At the DFT-PBE level, BOS₂Sc (space group #9) shows a K0 of 84 GPa.
At the DFT-PBEsol level, a neutral cadmium-on-zinc antisite defect (site 2 of 2) in ordered Cd₀.₅Zn₀.₅O (space group #156) (vs. pure elements, 32 atoms/cell) shows a formation energy of 0.89 eV.
According to DFT (r2SCAN), the GeSiTi(001) surface (space group #15) (d_slab = 6.5 Å) has an electronic density of states near the Fermi level (within about 0.2 eV) of 0.869 states/eV per atom.
When the (110) surface of InSb (F-43m) is measured, the ionisation energy is 4.77 eV (single crystal, (110) face, photoelectric threshold). According to revPBE, the zinc-blende InSb(110) surface (space group #216) (d_slab = 4.7 Å) has an ionization potential of 4.71 eV.
At the DFT-PBEsol level, a (001) film of PdSi (about 12 Å thick, with Ge for the outermost Si) shows an electronic density of states near the Fermi level (within about 0.2 eV) of 0.387 states/eV per atom.
At the DFT (LDA) level, NTiZr (space group #31) shows an electronic density of states near the Fermi level (within about 0.4 eV) of 0.562 states/eV per atom.
According to r²SCAN+rVV10, Al₄Ti (space group #12) has an electronic density of states near the Fermi level (within about 0.2 eV) of 0.441 states/eV per atom.
According to LAK, B₂C₂Ce (space group #127) has a net magnetic moment μ of 0.21 Bohr magnetons per atom.
According to PBE+D3(BJ), an indium substitutional on cadmium in CdI₄Pb (space group #156) (1 out of 4) (remark: doubtful: the moment doesn't fit the electron count, so bands are partly filled on this k-mesh) has a cell spin magnetic moment of 0.556 μ_B and a maximum local spin moment of 0.164 μ_B.
At the PBE0@PBE level, ordered Mg₀.₂₅Cd₀.₅Zn₀.₂₅Te₀.₅Se₀.₅ (space group #1) shows a calculated band gap of 2.61 eV.
According to DFT (LDA), O₄PbSi (space group #31) has an a-axis length of 3.007 Å, a b-axis lattice constant of 9.507 Å, a cell parameter along the c axis of 4.424 Å, a ρ of 7.858 g cm⁻³, an average distance from each atom to its closest neighbor of 1.881 Å and a smallest interatomic separation of 1.750 Å.
At the DFT-PBEsol level, ordered W₀.₅Mo₀.₅ (space group #65) shows an a-axis length of 3.138 Å, a b-axis lattice constant of 4.444 Å and a cell parameter along the c axis of 4.444 Å.